Simulation summary

YMn3Ga9 (C2/m, #12) (uniaxial strain ε = +3% along [001]) was studied in DFT-PBEsol, where its lattice parameter a equals 5.072 Å, its lattice parameter b equals 12.32 Å, its cell length c equals 6.820 Å, its density equals 7.419 g cm⁻³, its nearest-neighbor distance averaged over all atoms equals 2.562 Å and its shortest Mn–X distance (X in the first shell) equals 2.482 Å. Within r2SCAN+SOC, Ni2AuCuIn8 (P422) (+0.75% shear strain between [001] and [110]) is found to have a computed E_gap of 0.00 eV. Within optPBE-vdW, SrCu (P6_3/mmc, #194) is found to have a computed E_gap of 0.00 eV. Cu3ZnAl2 (Imma, #74) (under biaxial strain of -1.2% in the (001) plane) was studied in DFT-PBEsol, where its average DOS within approximately ±0.4 eV of the Fermi level equals 0.192 states/eV per atom, its energy relative to the unstrained structure equals 3.342 meV atom⁻¹ and its average of the two in-plane principal stresses (tension taken as positive) equals -3.331 GPa.